Task: estimate the PBEsol result for Ba₂SbNbO₆ (space group Amm2, No. 38).
Answer: formation energy -2.55 eV/atom

Task: estimate the PBEsol result for ordered Ta₀.₅Nb₀.₅Pt₃ (space group P4/mmm, No. 123).
Answer: calculated band gap 0.00 eV

Q: What does PBE give for AlGaCu₂O₄ (space group P3̄m1, No. 164) (+1% biaxial strain in the (0001) plane)?
A: The volume is 11.0 Å³/atom.

Q: What does revPBE give for a sheet of VOBr (+1% biaxial strain in its plane)?
A: The density of states within about 0.2 eV of the Fermi level is 0.843 states/eV per atom, the spin polarisation near the Fermi level is 100 %, the largest spin moment on one atom is 1.963 μB, the energy relative to the unstrained cell is 1.804 meV/atom and the mean in-plane stress, positive in tension is 1.136 N/m.

Q: What does PBE give for calcite-type ScBO₃ (space group R3̄c, No. 167) (+1% biaxial strain in the (11-20) plane)?
A: The strain normal to the (11-20) plane is -0.694 %.

Q: What does PBEsol give for In₃P₂Sb (space group Imm2, No. 44) (on the lattice of In3As2Sb)?
A: The mean distance to the nearest neighbour is 2.647 Å and the mean distance from the P site to its 4 nearest neighbours is 2.629 Å.

Task: estimate the GLLB-SC result for SnGeO2 (space group Cmc21) (at 4.5 GPa).
Answer: hole mass (harmonic mean over directions) 1.112 m_e

Q: What does PBE give for FePtNi6 (space group P4/mmm)?
A: The formation energy is -0.07 eV/atom.